compound & system & functional & result \\
\hline
reaction of Al(CH$_{3}$)(NH$_{2}$)Cl with NH$_{3}$ to form Al(NH$_{2}$)$_{2}$Cl and CH$_{4}$ in the gas phase & - & ωB97X-D3(BJ) & new Al–N bond length in the first product 1.76 angstrom; Mayer's bond order for the new aluminum-nitrogen bond in the first-listed product 1.23; Hirshfeld partial charge on the Al atom of the first product 0.58 e; d(H–C) of the new bond in the second product 1.10 angstrom; Mayer bond order between the newly bonded H and C atoms in the second product 1.00 \\
second saddle point along the reaction coordinate for Al–N cleavage by HF2⁻ in water (AlN modeled as an AlCl2(H2O)-NHAl(OH)2(H2O) cluster) & 3 further explicit waters, etchant at 1 mol/L, a path on which the metal first binds the new group; at this point: Al-F forms and 2 H transfers & B3LYP-D4/C-PCM & interatomic distance r(Al-N) for the bond to the departing group 1.891 angstrom; magnitude of the imaginary vibrational frequency 107 cm^-1; length of the partially formed Al-F bond 2.599 angstrom; bond angle between the attacking and departing groups 76 deg \\